DFT results

Q: What does r2SCAN give for La6Ni4RuAl3Sn in P-6m2?
A: The formation energy is -0.5 eV per atom.

Task: estimate the r2SCAN result for AlMg$_{3}$Ca$_{3}$Si$_{2}$ in #189.
Answer: formation energy -0.4 eV per atom

Q: What does r2SCAN+rVV10 give for ZnMgBaI$_{6}$ in #7?
A: The formation energy is -1.3 eV per atom.

Q: What does r2SCAN+rVV10 give for Cd$_{3}$Hg$_{2}$ in #164?
A: The formation energy is 0.0 eV per atom.

Task: estimate the r2SCAN result for MgAlCH in #156.
Answer: formation energy -0.1 eV per atom

Q: What does r2SCAN give for Sr9Ti8GeO27 in R-3?
A: The formation energy is -3.3 eV per atom.

Q: What does r2SCAN give for Li8HgCd3Cl16 in Pm?
A: The formation energy is -1.7 eV per atom.

Task: estimate the r2SCAN result for InTiO$_{6}$As in #2.
Answer: formation energy -2.1 eV per atom